According to HSE06 (relaxed in HSE06), H interstitial in amorphous In-Mg-Zn-O (In:Mg:Zn = 3:1:2) (remark: a learned potential made the glass; not checked against measurements; the RPA puts such levels lower in energy; some of its traps are shallow in r2SCAN, and may ionise in a larger cell) has a standard deviation over sites of the transition level (+1/-1) of 0.28 eV and a standard deviation over sites of the transition level (+1/-1, after any downhill hop at each charge) of 0.29 eV.
At the PBEsol on r2SCAN geometries level, an interstitial Sc atom in sp²-bonded a-BN (charge state q = +3, electron chemical potential at midgap, average over the cells' most stable sites) (remark: not checked against measurements; the glass is a bond-switching model; the glass settled further in some cells) shows a solution energy (against bulk Sc) of -0.51 eV and a solution energy (against a free Sc atom) of -5.04 eV.
At the PBEsol on HSE06 geometries level, a pair made of a Hf-on-Al substitution and a Li-on-Al substitution (HfAl–LiAl) in w-aluminum nitride (charge +1, spin 1, about Cs symmetry, nucleus: N with 2 Al at 1.85 Å, 1 Li at 1.98 Å and 1 Hf at 1.99 Å, 3.22 Å from the atom with the most spin) shows an isotropic ¹⁴N hyperfine coupling a of 2.64 MHz, an axial ¹⁴N hyperfine coupling b (A∥ = a + 2b) of 2.19 MHz, a quadrupole coupling eQVzz/h of ¹⁴N of -1.13 MHz and a net spin on the atom (in its Voronoi cell) of 0.110 electrons.
According to DFT (r2SCAN), an interstitial P atom (P(i)) in RhSi (rhodium silicide) [Pnma] (alternative low-energy site, P kicks out a host Si atom and occupies its site, coordinated by 6 Rh and 2 Si, 0.07 Å from the nearest ideal Si position, with host Si displaced off-lattice) has a shortest P-Rh distance of 2.34 Å and a shortest P-Si distance of 2.60 Å.